Within AM05, orthorhombic Ta₂AgCo₃Ni₂ in Cmmm is found to have a mean density of states in a window of roughly ±0.2 eV centred on E_F of 0.366 states/eV per atom.
monoclinic In₄CaBi₂ in C2/m was studied in DFT-PBEsol, where its mean density of states in a window of roughly ±0.2 eV centred on E_F equals 0.526 states/eV per atom.
tetragonal Ta₅Hf₃ in P4/mmm was studied in DFT (r2SCAN), where its mean density of states in a window of roughly ±0.2 eV centred on E_F equals 1.373 states/eV per atom.
Within hybrid DFT (HSE06), AlB2-type niobium diboride in P6/mmm ((10-10) plane strained biaxially by +3.6%, remaining dimensions unchanged) is found to have a mean density of states in a window of roughly ±0.2 eV centred on E_F of 0.301 states/eV per atom, a mean Fermi velocity ⟨v_F⟩ of 9.610 10⁵ m/s, a strain energy E_s of 51.58 meV per atom and a mean in-plane stress σ_∥ (positive = tensile) of 23.30 GPa.
trigonal TlPtBiO₆ in P312 (biaxially strained by +0.8% in the (10-10) plane) was studied in DFT-PBEsol, where its mean density of states in a window of roughly ±0.2 eV centred on E_F equals 0.197 states/eV per atom, its strain energy E_s equals 0.757 meV per atom and its mean in-plane stress σ_∥ (positive = tensile) equals 1.385 GPa.
Fe4Ni in I4/m was studied in DFT (r2SCAN) (remark: doubtful: the average over energy may be far from the value at the Fermi level itself, and can even change the other way), where its mean density of states in a window of roughly ±0.2 eV centred on E_F equals 0.604 states/eV per atom.
rhombohedral Ir₂CuAl₄ in R-3m (biaxially strained by +1.5% in the (0001) plane) was studied in SCAN, where its mean density of states in a window of roughly ±0.2 eV centred on E_F equals 0.241 states/eV per atom.
Within SOGGA11, Sc4Pt2PdNi in R-3m (at 8 GPa) is found to have a mean density of states in a window of roughly ±0.2 eV centred on E_F of 0.623 states/eV per atom.
Within r²SCAN-L, face-centered cubic molybdenum is found to have a mean density of states in a window of roughly ±0.2 eV centred on E_F of 1.301 states/eV per atom, a mean Fermi velocity ⟨v_F⟩ of 5.247 10⁵ m/s and an energy relative to the body-centred cubic (bcc) structure of 443.6 meV per atom.
Within DFT (r2SCAN), orthorhombic Sc₂Zn₅Ga in Amm2 is found to have a mean density of states in a window of roughly ±0.2 eV centred on E_F of 0.435 states/eV per atom.
Within DFT (r2SCAN), Y3NiCd2 in P-3m1 is found to have a mean density of states in a window of roughly ±0.2 eV centred on E_F of 0.616 states/eV per atom.
Within DFT-PBEsol, hexagonal Ta₄Ti₃ in P6/mmm is found to have a mean density of states in a window of roughly ±0.2 eV centred on E_F of 1.472 states/eV per atom.
tetragonal Hg₄Ag in I4/m was studied in SCAN, where its mean density of states in a window of roughly ±0.2 eV centred on E_F equals 0.254 states/eV per atom.
Within DFT (r2SCAN), trigonal Ru₂IrO₆ in P-3m1 (biaxially strained by -0.8% in the (0001) plane) is found to have a mean density of states in a window of roughly ±0.2 eV centred on E_F of 0.353 states/eV per atom, a strain energy E_s of 1.613 meV per atom and a mean in-plane stress σ_∥ (positive = tensile) of -3.142 GPa.
Within vdW-DF3-opt1, tetragonal Zr₂MoGe₂ in P4/mbm ((100) plane strained biaxially by +3%, remaining dimensions unchanged) (remark: doubtful: the k-mesh, or the interpolation on it, may be too coarse) is found to have a mean density of states in a window of roughly ±0.2 eV centred on E_F of 0.353 states/eV per atom.
Within DFT-PBEsol, Hf2FeIn in P4/mmm is found to have a mean density of states in a window of roughly ±0.2 eV centred on E_F of 0.971 states/eV per atom.
cubic NiInSn in F-43m was studied in DFT (r2SCAN), where its mean density of states in a window of roughly ±0.2 eV centred on E_F equals 0.343 states/eV per atom, its mean Fermi velocity ⟨v_F⟩ equals 10.02 10⁵ m/s, its G_Hill equals 44.92 GPa, its Young's modulus (Voigt–Reuss–Hill average) equals 116.6 GPa, its elastic tensor component C11 equals 162.0 GPa and its elastic tensor component C12 equals 63.45 GPa.
Within DFT-PBEsol, tetragonal Pd₅Cu₃ in P4/mmm is found to have a mean density of states in a window of roughly ±0.2 eV centred on E_F of 1.107 states/eV per atom.
Within DFT (r2SCAN), tetragonal Mo₄Ag in I4/m is found to have a mean density of states in a window of roughly ±0.2 eV centred on E_F of 0.908 states/eV per atom, a G_Hill of 60.54 GPa, a Young's modulus (Voigt–Reuss–Hill average) of 166.6 GPa, an elastic tensor component C11 of 305.1 GPa, an elastic tensor component C12 of 169.5 GPa and an elastic tensor component C13 of 183.3 GPa.
Within DFT (r2SCAN), tetragonal WNi₇ in I4/mmm is found to have a mean density of states in a window of roughly ±0.2 eV centred on E_F of 0.965 states/eV per atom.
NiAs-type titanium(II) telluride was studied in N12, where its mean density of states in a window of roughly ±0.2 eV centred on E_F equals 0.554 states/eV per atom and its mean Fermi velocity ⟨v_F⟩ equals 2.191 10⁵ m/s.
Within r²SCAN+rVV10, rhombohedral FePt₃ in R-3m is found to have a mean density of states in a window of roughly ±0.2 eV centred on E_F of 0.840 states/eV per atom, a mean Fermi velocity ⟨v_F⟩ of 4.877 10⁵ m/s, a spin polarisation in the vicinity of the Fermi level of -17.93 % and a highest spin moment of any atom of 3.276 μB. In experiments on FePt3 (Cu3Au type, Pm-3m), the ordered moment is 3.3 μB (for Fe, 0 K, saturation moment).
monoclinic TiNb₄ in C2/m was studied in vdW-DF-cx, where its mean density of states in a window of roughly ±0.2 eV centred on E_F equals 1.461 states/eV per atom.
Within DFT (LDA), monoclinic In₂Sb₂S₃Te₃ in P2/m (remark: doubtful) is found to have a mean density of states in a window of roughly ±0.2 eV centred on E_F of 0.263 states/eV per atom.